Simulation summary

Calculations on As on Si's site in β-Si3N4 in P63/m (charge 0, spin 1/2, about Cs symmetry, nucleus: N with 2 Si at 1.68 to 1.71 Å and 1 As at 1.93 Å, 1.93 Å from the atom with the most spin, mean of 2 alike) with r2SCAN on HSE06 geometries (remark: this charge is never the stable one; in a test radical the isotropic part was over 25% off the all-electron value) yield an isotropic ¹⁴N hyperfine coupling a of 96.8 MHz and an axial ¹⁴N hyperfine coupling b (A∥ = a + 2b) of 11.1 MHz.